Simulation summary

Calculations on the gas-phase dissociation NbHEt4 → NbEt4 + H with r2SCAN-D4//ωB97X-D3(BJ) (remark: not checked against measurements) yield a bond cleavage energy at 0 K of 2.38 eV.

With BEEF-vdW on rev-vdW-DF2 geometries, we obtain for an ordered monolayer of the carboxylic acid C19H38O2 (R-COOH → RCOO* + H*, R = octadecyl, H* on a surface anion) on bare tetragonal SrTiO3(001), TiO2-ended (remark: not checked against measurements; a small difference, which magnifies errors) an incremental reaction energy per added molecule (3.30 → 4.95 nm⁻², negative if exothermic) of -1.5 eV.

With DFT-PBEsol, we obtain for the band of the C-H stretch of CH bonded to two C and Ru (4 modes per cell) at the reacting site after the step N-H* + Ru(EtCp)(dmpd) → N-Ru(EtCp)* + Hdmpd (dmpd = 2,4-dimethylpentadienyl) on β-phase Si3N4 (0001) surface with areal densities of 6.0 NH2/nm² and 6.0 NH/nm² (1.5 nm² cell) (remark: the product may have lower forms) a ⟨d⟩ of the stretching bonds of 1.093 angstrom.

Calculations on SiH2Cl2 adsorbed on the clean RuO2(110) surface (coverage 0.85 per nm², intact) with r2SCAN+rVV10 (remark: this method missed its lab check; the slab's magnetism is unchecked; the slab's magnetism is probably much exaggerated; at best metastable, as a reacted form is lower in r2SCAN+rVV10) yield an E_slab+ads − E_slab − E_ads,free of -1.34 eV.

Calculations on a H interstitial defect in GaP (gallium phosphide) (net spin 1 μB at charge 0 and 0 μB at charge -1, in a metastable form at charge -1) with DFT-HSE06 (remark: one charge is never the lowest (negative U); such values missed their lab check) yield an energy released on relaxing charge state 0 from the equilibrium geometry of charge state -1 to its own of 0.27 eV, a Huang–Rhys factor on the q = 0 potential energy surface, starting from the q = -1 structure of 14, an effective mode energy in charge state 0, one-dimensional 0/-1 configuration coordinate of 18 meV, an energy released on relaxing charge state -1 from the equilibrium geometry of charge state 0 to its own of 0.26 eV, a Huang–Rhys factor on the q = -1 potential energy surface, starting from the q = 0 structure of 14 and an effective mode energy in charge state -1, one-dimensional 0/-1 configuration coordinate of 18 meV.

Calculations on the P-Y pair (P_Ge–Y_Ge) in α-quartz GeO2 (charge +1, spin 1/2, about C1 symmetry, nucleus: Y with 6 O at 2.04 to 3.00 Å, part of the defect, 2.48 Å from the atom with the most spin) with DD-PBE0 on HSE06 geometries (remark: a lower, rearranged state exists; the isotropic part lacks core polarization) yield a ⁸⁹Y Fermi contact coupling a_iso of 4.83 MHz and an anisotropic ⁸⁹Y hyperfine parameter b (A∥ = a + 2b) of 0.06 MHz.

With HSE06 ΔSCF on r2SCAN geometries, we obtain for an O atom (neighbours Zn at 1.96 Å (which has 4 O), Zn at 2.09 Å (4 O), In at 2.18 Å (5 O), In at 2.20 Å (5 O)) in amorphous In-Ga-Zn oxide (In:Ga:Zn = 2:1:2) (defect-free, quenched sample 5) (remark: not checked against measurements; a learned potential made the glass) an E_B(O 1s) − ⟨E_B(O 1s, defect-free film)⟩ of -0.20 eV.

Calculations on an N atom (bonded to 2 C and Si, and to Al of the surface) of intact adsorbed SiH2(NEt2)2 on amorphous Al2O3 with 7.2 OH per nm² (coverage 0.45 per nm²) with r2SCAN+rVV10 (remark: one small patch, and a learned potential made the glass; the surface is metastable, as it has a lower form) yield a N–C bond length of 1.51 angstrom, a N–Si bond length of 1.82 angstrom, a bond length between adsorbate N and surface Al of 2.10 angstrom and a height relative to the topmost heavy atom of the surface before adsorption of 0.2 angstrom.

Calculations on the removal of one surface atom as InCl3(g) on initially clean amorphous InGaZnO4 after adsorption of 6.0 HCl/nm² (1.16 nm² cell) with r2SCAN+rVV10 (remark: not checked against measurements; a rebuilt layer, which a real surface needn't reach; an upper bound; one patch of a glass that a learned potential made) yield an energy required for removal at the least strongly held site found, any ligands being taken from the surface of 4.71 eV.

With r2SCAN+rVV10, we obtain for the reaction Si-O + CH3OH → Si-OCH3 + H-O of one molecule with one Si-O bond in amorphous SiO2 with one OH group per six Si atoms (Si36O75H6 model) (at one 1.64 Å bond picked as typical, with the attacked Si bonded to 4 O, and the leaving O to 2 Si at an angle of 132° to the bond) (remark: barely checked against measurements; the glass is a bond-switching model; probably about 0.2 eV too low, to judge by coupled cluster on molecules; leaves out any barrier to the bond's final parting) an energy barrier relative to the most stable pre-reaction complex at the bond of 1.99 eV.

Calculations on a free-standing 0.56 nm diameter [110] nanowire of Al3Hf (space group I4/mmm) (D022 structure, 8 atoms per repeat, as Al6Hf2) with PBEsol + non-self-consistent spin-orbit coupling on rescaled r2SCAN geometries (remark: partly reconstructed from the ideal cut; functionals differ widely on its moments) yield a Fermi-level DOS per atom of 0.888 states/(eV atom).

Calculations on an O atom (bonded to 1 In, 2 Ga and 1 Zn; 3.92 Å from the defect) at an O vacancy with one H 4.3 Å away (charge -1; as H on metal; the missing O was bonded to 2 In and 2 Zn; the metals nearest to the vacant site are In at 1.7 Å, Zn at 1.9 Å, Zn at 2.0 Å, Zn at 2.6 Å and Zn at 3.3 Å) in a-InGaZnO (In:Ga:Zn = 1:1:2) with HSE06 on r2SCAN geometries (remark: such values missed their lab check; a learned potential made the glass; it may ionize in a larger cell; metals trap two of the electrons, and in HSE06 such forms are almost never as stable as charge +1; includes a lasting rearrangement of the glass) yield a ¹⁷O quadrupolar coupling constant C_Q of 2.99 MHz.